DFT results

Crystal, Case, Method, Remark, Result
amorphous Ga-Zn-O with Ga:Zn = 2:1, "Ga atom (bonded to 4 O; 3.99 Å from the defect) at interstitial H (charge -1; as H on metal; nearest metals Ga at 1.6 Å, Ga at 2.5 Å, Ga at 2.9 Å, Ga at 3.0 Å and Ga at 3.2 Å)", DFT (r2SCAN), such values missed their lab check; a learned potential made the glass; usually not the lowest form at this charge, ⁷¹Ga C_Q 13.6 MHz; η_Q 0.78
amorphous In-Ga-O with In:Ga = 1:5, "Ga atom (bonded to 5 O; 3.77 Å from the defect) at an O vacancy holding two H (charge +2; as one H on metal and a hydroxyl; the missing O was bonded to 1 In and 2 Ga; nearest metals Ga at 1.8 Å, Ga at 1.9 Å, In at 2.3 Å, Ga at 3.1 Å and Ga at 3.3 Å)", LAK on r2SCAN geometries, such values missed their lab check; a learned potential made the glass, ⁷¹Ga C_Q -12.2 MHz
amorphous In-Ga-O with In:Ga = 1:2, "Ga atom (bonded to 4 O at 1.80 to 1.90 Å) (the 2nd highest in coupling of 5 such), sample 6, generated by quenching, no defect introduced", DFT (r2SCAN), such values missed their lab check; a learned potential made the glass, ⁷¹Ga C_Q 19.9 MHz; η_Q 0.51
amorphous Ga-Zn-O with Ga:Zn = 1:1, "Ga atom (bonded to 4 O; 3.04 Å from the defect) at an O vacancy with one H 2.8 Å away (charge -1; as H on metal; the missing O was bonded to 2 Ga and 1 Zn; the metals nearest to the vacant site are Ga at 1.5 Å, Zn at 1.9 Å, Ga at 2.1 Å, Zn at 3.3 Å and Ga at 3.4 Å)", LAK on r2SCAN geometries, such values missed their lab check; a learned potential made the glass; metals trap two of the electrons, ⁷¹Ga C_Q 22.9 MHz
a-InGaZnO (In:Ga:Zn = 2:3:1), "Ga atom (bonded to 4 O; 3.99 Å from the defect) at interstitial H (charge +1; as a hydroxyl; nearest metals Zn at 2.3 Å, Zn at 2.4 Å, Ga at 2.4 Å, Ga at 2.5 Å and In at 3.0 Å)", LAK on r2SCAN geometries, such values missed their lab check; a learned potential made the glass, ⁷¹Ga C_Q -11.8 MHz